{"compound": "ZrTiFe2Ir2Ga2", "space_group": "P-4m2", "system": "P-4m2 order with 67% unlike pairs", "method": "MS-B86bl", "near-Fermi-level density of states (DOS, window half-width ≈ 0.4 eV) [states/eV per atom]": 0.211}
{"compound": "GdAg2Zn", "space_group": "C2/c", "method": "GGA-PBEsol", "mean distance between the gadolinium site and the 12 closest atoms [Å]": 3.100}
{"compound": "RbLi2CrO4", "space_group": "I-42m", "system": "spins alternating (101) planes", "method": "vdW-DF-cx", "remark": "doubtful: it includes the strain energy of another functional's geometry", "E − E(FM start) [meV per Cr atom]": 2.05}
{"compound": "Sc3AsS3", "space_group": "Cm", "method": "GW (G0W0@r2SCAN)", "onset of the high-absorption region (α ≥ 10/μm) [eV]": 3.556, "reflectance at 589 nm [%]": 16.33, "refractive index at 589 nm": 2.356, "k at 589 nm": 0.000, "refractive index at 193 nm": 1.869, "k at 193 nm": 1.929}